Calculated properties

Compound; Symmetry; System; Functional; Result
α-cobalt sulfate; -; +1.2% biaxial strain in the (100) plane; r2SCAN meta-GGA; "longest center-to-vertex distance in the S coordination polyhedron 1.497 Å; strain perpendicular to the (100) plane -0.708 %"
SnWS4; Imma, orthorhombic; +1.5% biaxial strain in the (001) plane; DFT (PBE); "longest center-to-vertex distance in the S coordination polyhedron 2.701 Å; strain perpendicular to the (001) plane -0.968 %"
orthorhombic germanium monosulfide; -; -0.5% biaxial strain in the (100) plane; rev-vdW-DF2; "longest center-to-vertex distance in the S coordination polyhedron 2.462 Å; strain perpendicular to the (100) plane 0.141 %"
Pb6S5Se; C2/m, monoclinic; +3% biaxial strain in the (100) plane; DFT (PBEsol); "longest center-to-vertex distance in the S coordination polyhedron 3.058 Å; strain perpendicular to the (100) plane -2.213 %"
Ga2S3 (gallium(III) sulfide); Imm2, orthorhombic; at 6 GPa; DFT-LDA; "longest center-to-vertex distance in the S coordination polyhedron 2.270 Å; volume change -9.970 %"
Zr2O3S; Pmm2, orthorhombic; +1% biaxial strain in the (001) plane; DFT (PBE); "longest center-to-vertex distance in the S coordination polyhedron 2.772 Å; strain perpendicular to the (001) plane -1.292 %"
ordered HgS0.5Se0.5; Cm, monoclinic; +0.8% biaxial strain in the (010) plane; DFT (PBEsol); "longest center-to-vertex distance in the S coordination polyhedron 2.591 Å; strain perpendicular to the (010) plane -0.911 %"
TaWMo2S8; Pmm2; +0.8% uniaxial strain along [001]; PBE+D3(BJ); "longest center-to-vertex distance in the S coordination polyhedron 2.447 Å; average transverse strain -0.130 %"
Pd2SeS3; Pc; +1.6% biaxial strain in the (001) plane; rev-vdW-DF2; "longest center-to-vertex distance in the S coordination polyhedron 2.359 Å; strain perpendicular to the (001) plane -0.447 %"
Cd3STe2; Cm, monoclinic; at 2 GPa; r2SCAN meta-GGA; "longest center-to-vertex distance in the S coordination polyhedron 2.592 Å; volume change -3.947 %"
AgGaOS; Pmm2; -2.4% biaxial strain in the (010) plane; DFT (PBEsol); "longest center-to-vertex distance in the S coordination polyhedron 2.483 Å; strain perpendicular to the (010) plane 2.402 %"
MnS; Cmc21; -1.5% uniaxial strain along [100]; DFT (PBE); "longest center-to-vertex distance in the S coordination polyhedron 2.377 Å; average transverse strain 0.485 %"